| Crystal | Symmetry | Case | Method | Remark | Result |
|---|---|---|---|---|---|
| LiAgSO4 | I-4 | - | DFT-PBEsol | without LO-TO splitting | highest zone-center phonon frequency 1042 cm-1 |
| EuCo4P3 | P4/mmm, #123 | +2% equibiaxial strain in (001) | hybrid DFT (HSE06) | - | density of states within about 0.2 eV of the Fermi level 0.270 states/eV per atom; spin polarisation near the Fermi level 11.88 %; largest spin moment on one atom 6.883 μB; energy relative to the unstrained cell 10.76 meV/atom; mean in-plane stress, positive in tension 6.401 GPa |
| ordered LaTa0.5Nb0.5O4 | P2, #3 | - | hybrid DFT (HSE06) | - | calculated band gap 5.15 eV |
| C2N2S2Se | Pnma, #62 | at a pressure of 1.5 GPa | r²SCAN+D3(BJ) | - | longest distance from N to its first shell of neighbours 1.163 Å; change in volume -8.393 % |